Computed values

amorphous WO3 with 4.1 OH per nm² (a model of tungsten's native oxide) versus amorphous HfO2 with 6.7 OH per nm², initial uptake of MoO2Cl2 with no inhibitor, precursor at 10 Pa by transition-state theory on rev-vdW-DF2//r2SCAN+rVV10 (no better than guessing on published processes) (remark: this method missed its lab check on sticking probabilities; first steps on ideal surfaces, not a film's selectivity; one patch of a glass that a learned potential made; the limits are for a further step that takes 1 s or no time; this approach missed its lab check on selectivity; uptake on oxidised W may be too low) => lower limit of log10 of the uptake rate on oxidised W over that on HfO2 at 250 °C -4.0, lower limit of log10 of the uptake rate on oxidised W over that on HfO2 at 400 °C -4.1, lower limit of log10 of the uptake rate on oxidised W over that on HfO2 at 550 °C -3.8, upper limit of the base-10 logarithm of the uptake rate on oxidised tungsten relative to HfO2 at 250 °C -1.7, upper limit of the base-10 logarithm of the uptake rate on oxidised tungsten relative to HfO2 at 400 °C -2.3, upper limit of the base-10 logarithm of the uptake rate on oxidised tungsten relative to HfO2 at 550 °C -2.3